DFT results

Crystal & Space group & Method & m$_h$* (harmonic average over directions) [m_e] & Second-order elastic constant C$_{11}$ [GPa] & Second-order elastic constant C$_{12}$ [GPa] & Second-order elastic constant C$_{13}$ [GPa] & Second-order elastic constant C$_{33}$ [GPa] \\
\hline
tetragonal Rb$_2$I$_3$BrF$_2$ & I4mm, No. 107 & r²SCAN & 1.228 & 17.82 & 12.85 & 6.00 & 63.35 \\